Formula & Symmetry & Case & Functional & Remark & Result & experiment \\
\hline
MgPt2Si2 (100) & C2/m & film thickness 9.9 Å & HSE06 & - & DOS near EF (about ±0.2 eV) 0.201 states/eV per atom & - \\
La2Pd3ZnGe4 & C222 & substitutional tin on the germanium site (site 2 of 3), 1 of 12 replaced & SOGGA11 & - & DOS near EF (about ±0.4 eV) 0.412 states/eV per atom & - \\
Pb4Sn3Te7 & P-1 & neutral vacancy on the tellurium sublattice (next to 2 Pb and 4 Sn), 28-atom simulation cell, with respect to the elemental phases & PBEsol & - & ΔEf 2.11 eV & - \\
Hf2Cu2Ga & P4/mbm & - & r2SCAN+SOC & doubtful: it includes the strain energy of another functional's geometry & E_f -0.31 eV/atom & - \\
Ge5SSe3Te & R3m & substitutional tin on the germanium site (next to 3 S), 1 of 20 replaced & r2SCAN & - & a-axis length 3.966 angstrom; lattice constant c 53.37 angstrom; average distance from the dopant site to its 3 nearest neighbors 2.739 angstrom; volume change per atom 1.012 % & - \\
Cs3Rb3Bi2 & P3m1 & - & PBEsol & - & lowest ω_opt(Γ) (< 0 if imaginary) 22.74 cm⁻¹ & - \\
MgPd6Ga8 & R-3 & - & HSE06 & doubtful: it includes the strain energy of another functional's geometry & E_f -0.70 eV/atom & - \\
SnPbGe5Se5Te2 & Imm2 & - & HSE06 & - & calculated band gap Eg 0.42 eV & - \\
MgAgGaSe3 & Cm & - & HSE06 & - & calculated largest energy gap near the Fermi level 1.283 eV; calculated occupied-unoccupied gap 1.283 eV & - \\
antiferroelectric sodium cyanide (001) & - & film thickness 4.9 Å & LDA & doubtful: it includes the strain energy of another functional's geometry & surface formation energy 0.56 J/m^2 & - \\
CsAgSnCl6 & P312 & neutral copper interstitial, 27-atom simulation cell, with respect to the elemental phases & r2SCAN & - & ΔEf 0.86 eV & - \\
1T-niobium disulphide & P-3m1 & - & r2SCAN-L & - & DOS near EF (about ±0.4 eV) 0.543 states/eV per atom & - \\
Cd6S2Se3Te & P3m1 & substitutional indium on the cadmium site (site 3 of 6), 1 of 24 replaced & PBEsol+D3(BJ) & - & calculated occupied-unoccupied gap 0.000 eV & - \\
Ti2Mo2CN3 & P3m1 & substitutional tin on the titanium site (next to 3 C and 3 N), 1 of 8 replaced & LDA & - & largest on-site spin moment 0.000 Bohr magnetons & - \\
CaScPt2Ga2 & P-3m1 & neutral scandium antisite on the platinum site, 36-atom simulation cell & r2SCAN+SOC & - & DOS near EF (about ±0.4 eV) 0.541 states/eV per atom & - \\
Ti2WSi2 & P4/mbm & neutral vacancy on the titanium sublattice, 30-atom simulation cell, with respect to the elemental phases & r2SCAN & - & ΔEf 3.74 eV & - \\
MgZn3O4 & Cmmm & neutral O vacancy (next to 1 Mg and 5 Zn), 32-atom cell, from the pure elements & optB86b-vdW & doubtful: it includes the strain energy of another functional's geometry & ΔEf 4.67 eV & - \\
RbCl3 & R-3m & - & HSE06 & - & E_f -1.04 eV/atom & - \\
titanium trialuminide (TiAl3) & I4/mmm & substitutional niobium on the titanium site (site 2 of 2), 25% Nb-doped & r2SCAN & - & a-axis length 3.849 angstrom; lattice constant c 33.68 angstrom; average distance from the dopant site to its 12 nearest neighbors 2.830 angstrom; volume change per atom 0.147 % & - \\
Ru2Al3 & I4/mmm & substitutional niobium on the ruthenium site, 1 of 10 replaced & HSE06 & doubtful: it includes the strain energy of another functional's geometry & substitutional energy 2.12 eV & - \\
SrNi2F6 (11-20) & P-31m & film thickness 7.8 Å & r2SCAN & - & surface formation energy 0.75 J/m^2 & - \\
nickel phosphorus triselenide (NiPSe3) & C2/m & - & r2SCAN+rVV10 & not the ground state & largest on-site spin moment 1.363 Bohr magnetons & - \\
Hf2TiCrN4 & I-4m2 & (100) surface, 6.6 Å film & HSE03 & - & total magnetic moment per atom 0.44 Bohr magnetons per atom & - \\
NbW3Se5Te3 & P3m1 & substitutional phosphorus on the selenium site (site 3 of 5), 1 of 15 replaced & r2SCAN & doubtful: it includes the strain energy of another functional's geometry & substitutional energy 1.18 eV & - \\
Ba2SrCaSeS3 & Pm & - & PBEsol & - & bulk modulus B 49 GPa & - \\
ThCrS3 & Pnma & - & PBEsol & not the ground state & E_f -1.45 eV/atom & - \\
MnCo3Pt7Ni5 & Imm2 & - & PBEsol & - & E_f -0.08 eV/atom & - \\
Pd4Ag3 & - & (101) surface slab, thickness ≈ 8 Å, indexed as {771} in the underlying cubic cell, Mg substituted for the outermost Ag & HSE06 & - & work function 4.29 eV & - \\
In2Ga2STe5 (010) & Cm & film thickness 4.2 Å & optPBE-vdW & doubtful: it includes the strain energy of another functional's geometry & surface formation energy 0.25 J/m^2 & - \\
AgCNS & Pnnm & Cd substituting for Ag, 1 in 8 & r2SCAN & - & net spin magnetization integrated over the cell 1 Bohr magnetons; largest on-site spin moment 0.207 Bohr magnetons & - \\
lithia (Li2O) & Fm-3m & - & HSE06 & - & calculated largest energy gap near the Fermi level 6.663 eV; calculated occupied-unoccupied gap 6.663 eV & band gap = 8.0 eV (single crystal) \\
MgHg2Zn2Se5 & I-4m2 & In substituting for Zn, 1 in 10 & PBEsol & - & calculated largest energy gap near the Fermi level 0.286 eV; calculated occupied-unoccupied gap 0.000 eV & - \\